First-principles data

- ordered Mg0.25Zn0.75S [P-43m], p-type carriers: HSE06 with spin–orbit coupling Seebeck coefficient at 900 K (doping 1e+18 per cm³) 760 μV/K, Seebeck coefficient at 900 K (doping 1e+19 per cm³) 562 μV/K, Seebeck coefficient at 900 K (doping 1e+20 per cm³) 365 μV/K, Seebeck coefficient at 900 K (doping 1e+21 per cm³) 180 μV/K
- Ba2CuO2Br [R-3m], holes: r2SCAN with spin–orbit coupling (remark: The holes are so heavy that they may hop rather than move in bands, which the calculation assumes) Seebeck coefficient at 900 K (doping 1e+18 per cm³) 874 μV/K, Seebeck coefficient at 900 K (doping 1e+19 per cm³) 675 μV/K, Seebeck coefficient at 900 K (doping 1e+20 per cm³) 476 μV/K, Seebeck coefficient at 900 K (doping 1e+21 per cm³) 276 μV/K